Simulation summary

When RbPbF3 (R3c) is calculated with HSE06 with spin-orbit coupling, the linear spin-splitting coefficient at the conduction band minimum (HSE06) is 1.34 eV Å, the overall weight of one spin axis in the CB-edge spin texture with the HSE06 hybrid functional is 50 %, the Eg^dir − Eg (HSE06+SOC) is 0.04 eV, the overall proportion of VBM spin polarization along one axis from HSE06 is 50 %, the HSE06 VBM valley splitting is 0.000 meV and the Rashba contribution to the spin texture at the conduction band edge (HSE06) is 100 %.